Simulation summary

hybrid DFT (HSE06) predicts that interstitial hydrogen close to the interface between Al₂O₃ and GaN(0001) (5.1 Å into the GaN from interface 2, the N face, (000-1), of GaN against Al2O3, bonded to 1 N at charge +1, bonded to 3 Ga at charge -1) (remark: one site in one model; one charge is only metastable; this method missed its lab check; includes rebonding) has a vertical level above valence band of GaN (charge 0 to +1) of 0.01 eV, a relaxation energy after the vertical transition (charge 0 to +1) of 3.78 eV and a mass-weighted displacement ΔQ between the charge states (+1/0) of 9.1 amu^½ Å.